Computed values

Task: estimate the r2SCAN+rVV10 result for the etch step *Ga + *NH2 + HF(g) → *Ga-F + NH3(g) (HF turning NH2 into NH3; once the site has reacted with 1 HF) on NH2- and H-covered (10-10) face of GaN (one NH2 on each topmost gallium, one H on each topmost nitrogen) (supercell cross-section 0.99 nm²) (remark: the saddle covers only a later part of the step; the saddle may be that of another motion).
Answer: Ga-F distance at the transition state (a bond that the reaction forms) 5.36 Å, N-H distance at the transition state (a bond that the reaction forms) 1.48 Å, F-H distance at the transition state (a bond that the reaction breaks) 1.02 Å, N-Ga distance at the transition state (a bond that the reaction breaks, shorter of two) 2.05 Å and N-Ga distance at the transition state (a bond that the reaction breaks, longer of two) 3.80 Å